Computed values

- GaN, nearest-neighbor Mn$_{Ga}$–Be$_{i}$ pair, charge +2, spin 2, about Cs symmetry, nucleus: Ga with 4 N at 1.94 to 1.95 Å, 3.18 Å from the atom with the most spin, mean of 2 alike: PBEsol on HSE06 geometries (remark: the isotropic part lacks core polarization) isotropic ⁶⁹Ga hyperfine coupling a 18.5 MHz, axial ⁶⁹Ga hyperfine coupling b (A∥ = a + 2b) 1.25 MHz